Calculated properties

compound, system, theory, remark, result
anatase TiO2, "(101) film at 0% biaxial strain, space group I41/amd, the ideal anatase cell's axes", DFT-LDA, not checked against measurements, lattice parameter a 3.742 Å; unit-cell dimension b 3.742 Å; unit-cell edge length c 9.461 Å; volume per formula unit 33.13 Å3
Ir(CH2CHCH2)(CO)* → Ir(CO)* + CH2CHCH2* on Ir(111), -, r2SCAN+rVV10//rev-vdW-DF2, this method puts whole depositions too far uphill, reaction energy for separately adsorbed reactants and products 0.27 eV
a-InZnO (In:Zn = 5:1), "O vacancy (charge +1; the missing O was bonded to 1 In and 2 Zn; nearest metals In at 1.7 Å, Zn at 2.1 Å, Zn at 2.7 Å, In at 3.6 Å and In at 3.6 Å)", r²SCAN, not checked against measurements; a learned potential made the glass; this form is never the stable one in HSE06, "overall ESR hyperfine broadening from In, Ga and H nuclei (standard deviation σ) 344.6 mT; overall ESR hyperfine broadening from In, Ga and H nuclei (standard deviation σ, single dominant nucleus excluded) 13.7 mT; unpaired-spin participation ratio relative to the cell size (about 170 atoms) 0.039"
gaseous SiHEt, name: ethylhydridosilicon, B2GP-PLYP-D3(BJ)//ωB97X-D3(BJ), not checked against measurements, vertical ionisation energy (VIE) 8.39 eV; IE_ad 7.94 eV; vertical photodetachment energy of the anion 0.79 eV
*C2H5 → *CH3 + *CH2 on the Al-terminated (100) facet of RuAl, -, harmonic transition-state theory on optB88-vdW//rev-vdW-DF2, the same calculation in rev-vdW-DF2 missed its lab check on barriers, "lg(k_fwd/s⁻¹) at 200 °C -9.9; lg(k_fwd/s⁻¹) at 300 °C -5.8; lg(k_fwd/s⁻¹) at 400 °C -2.9; log10 of the reverse rate coefficient in s⁻¹ per surface site at 300 °C, for unit coverages of the reacting species -4.1"
gas-phase dissociative ionization e⁻ + AlMe(OSiMe3) → Al(OSiMe3)⁺ + CH3 + 2 e⁻, -, PBE0-D3(BJ)//ωB97X-D3(BJ), not checked against measurements, thermochemical onset at 0 K 9.91 eV
polar orthorhombic (Pca21) ZrO2 with Gd on 6.25% of the cation sites and F on 3.12% of the anion sites, "stress-free, one quasi-random Zr30Gd2O62F2 cell, single domain, axis 1 the long one and 3 along the polarization as counted from fluorite", r²SCAN, not checked against measurements, elastic stiffness coefficient c11 (Voigt notation) 333 GPa; elastic stiffness coefficient c22 (Voigt notation) 375 GPa; elastic stiffness coefficient c33 (Voigt notation) 372 GPa; elastic stiffness coefficient c23 (Voigt notation) 126 GPa; elastic stiffness coefficient c13 (Voigt notation) 101 GPa; elastic stiffness coefficient c12 (Voigt notation) 131 GPa
amorphous indium gallium zinc oxide with an atomic ratio of In:Ga:Zn = 1:3:2, "O atom (bonded to 1 In, 2 Ga and 1 Zn; 2.50 Å from the defect) at an O vacancy (charge 0; the missing O was bonded to 1 In and 3 Ga; nearest metals Ga at 1.4 Å, Ga at 1.5 Å, Ga at 2.4 Å, In at 2.4 Å and Ga at 3.2 Å)", r²SCAN, such values missed their lab check; a learned potential made the glass, ¹⁷O C_Q 2.98 MHz; η (EFG) 0.74